* trigonal In6P2AsSb3 (P3m1): PBEsol softest optical mode frequency at q = 0 (negative if unstable) 23.83 cm^-1
* monoclinic tin niobate (SnNb2O6) (C2/c): TASK calculated VBM–CBM gap 2.32 eV; vs experimental value: optical gap = 2.3 eV (powder, diffuse reflectance)
* La2SnSi3Sb2 (Fmmm): r²SCAN near-Fermi-level density of states (DOS, window half-width ≈ 0.4 eV) 0.572 states/eV per atom, highest Gamma-point phonon wavenumber of the calculated cell 196.2 cm^-1
* Cs2PbCl3I (I4mm): r²SCAN volume per atom 42.4 A^3/atom